Calculated properties

## orthorhombic C4 Mg1 Sc3 [Immm, No. 71]
r²SCAN results
total magnetic moment per atom: 0.00 μ_B/atom

## Co7Ni2 [P-31m], (2-1-11) surface
r²SCAN results
specific surface energy: 2.27 J m⁻²

## gadolinium orthoferrite perovskite
r2SCAN+U results
remark: without scattering by spins
BTE-calculated LTC along the a axis at 300 K using r2SCAN+U: 5.31 W m⁻¹ K⁻¹
b-axis κL at 300 K from the phonon BTE with r2SCAN+U: 5.73 W m⁻¹ K⁻¹
phonon thermal conductivity in the c direction at 300 K from the BTE with r2SCAN+U force constants: 5.97 W m⁻¹ K⁻¹
lattice thermal conductivity along the most conductive direction at 300 K (BTE, r2SCAN+U): 5.97 W m⁻¹ K⁻¹
κl,avg (300 K, isotopically pure, BTE, r²SCAN+U): 5.73 W m⁻¹ K⁻¹

## cubic Au1 Sb1 Sr2 [Fm-3m, No. 225]
r²SCAN results
G: 24 GPa
elastic modulus (E): 60 GPa

## Er5As4Se [Immm]
r²SCAN results
ΔHf: -1.89 eV atom⁻¹

## K5(CN2)3 [Im-3m]
r²SCAN results
width of the transparency window above the lowest plasmon: 4.84 eV
spectral bandwidth of optical hyperbolicity: 0.00 eV
CIELAB chroma: 4
CIELAB L*: 29
color coordinate a*: -1
CIELAB b*: -4

## Mg3N2 [Ia-3]
an optimally tuned hybrid results
calculated Eg: 3.18 eV
experiment: band gap = 2.8 eV (anti-bixbyite)

## triclinic Hf2 Li3 O10 V3 [P-1, No. 2]
r2SCAN+U results
G: 63 GPa
elastic modulus (E): 155 GPa